1. kawazulite (Te$_{2}$Bi$_{2}$Se): r2SCAN+D3(BJ) cell volume per atom 33 Å3/atom